Crystal	System	Functional	Remark	Result
bare W(110) surface	inhibitor layer of butylphosphonic acid (bound by BuPO3H2 → PC4H10O3* + ½ H2), supercell area of 1.48 nm²	RPBE//r2SCAN+rVV10	r2SCAN+rVV10 missed its lab check on layers' densities and losses; its electronic state is in doubt	reaction energy per additional molecule on increasing the coverage from 4.7 to 5.4 nm⁻² 0.96 eV; reaction energy per additional molecule on increasing the coverage from 5.4 to 6.1 nm⁻² 4.04 eV
•Si≡O_3 centre near the Si(001)/SiO2 interface (model 2)	2.6 Å into the amorphous SiO2 from interface 1, total charge 0, reaction: Si-H + H2O → Si-OH + H2	DFT-r2SCAN	one path at one site in one model; the products have a lower arrangement; not checked against measurements	EFS relative to isolated neutral passivated site + H2O(g) -1.07 eV
interstitial oxygen in amorphous gallium zinc oxide (Ga:Zn = 2:1)	at a site where it rests at charge 0 as a peroxide ion, with O bonded to Zn at 1.94 Å, Ga at 2.20 Å, and O bonded to Ga at 1.90 Å, Zn at 2.00 Å, Fermi level at the conduction band minimum, against ½O2	HISS	a learned potential made the glass; not checked against measurements, and a related check on crystals missed; a single hole may be bound too weakly; one site in one model	E_form, charge state -1 -0.15 eV
amorphous mixed oxide of indium, gallium and zinc in the atomic proportions 3:1:1	O atom (bonded to 3 In and 1 Zn; 3.19 Å from the defect) at interstitial H (charge +1; as a hydroxyl; nearest metals In at 2.4 Å, In at 2.8 Å, Zn at 2.8 Å, In at 2.8 Å and In at 2.9 Å)	LAK on r2SCAN geometries	such values missed their lab check; a learned potential made the glass	oxygen-17 quadrupolar coupling C_Q -1.99 MHz
previously adsorbate-free (110) face of rutile-structure TiO2 in which 2 bromine atoms take the place of each of 1.7 oxygen atoms per nm²	cell area 1.15 nm²	r2SCAN+rVV10	a rebuilt layer, which a real surface needn't reach; sensitive to the slab's thickness	shift of the vacuum level from the unmodified surface, relative to the potential deep in the slab 0.60 eV
clean NiAl(110) slab	surface Al atom (bonded to 6 Ni and 2 Al, and to C and Al of the adsorbate; 0.3 Å above the adsorbate-free surface's top heavy atom) beside intact adsorbed AlEt3, at a coverage of 1.08/nm²	RPBE ΔSCF on r2SCAN+rVV10 geometries	its lab check passed, but had no case like this	XPS chemical shift of Al 2p3/2 from the substrate component 0.20 eV
gaseous vtms	10 Pa in 100 Pa of N2, vtms: vinyltrimethylsilane, SiC5H12	unimolecular rate theory on ωB97M(2)//PBE0-D3(BJ)	the same calculation in ωB97M-V missed its lab check on main-group rates; faster routes may be missing	log10 of an upper bound on the total one-step unimolecular decomposition rate in s⁻¹ at 100 °C -35.1; log10 of an upper bound on the total one-step unimolecular decomposition rate in s⁻¹ at 200 °C -23.7; log10 of an upper bound on the total one-step unimolecular decomposition rate in s⁻¹ at 300 °C -16.3; log10 of an upper bound on the total one-step unimolecular decomposition rate in s⁻¹ at 400 °C -11.1; minimum possible temperature for the overall single-step unimolecular decomposition rate to reach 0.01 s⁻¹ 695 °C
clean RuAl(110) slab	O atom (bonded to H and O, and to Ru of the surface) of intact adsorbed H2O2, at a coverage of 1.00/nm²	PBEsol ΔSCF on r2SCAN+rVV10 geometries	not checked against measurements; at best metastable, as a reacted form is lower	O 1s XPS chemical shift with respect to O bonded to H and O in H2O2 gas, with the work function of the surface before adsorption added -2.99 eV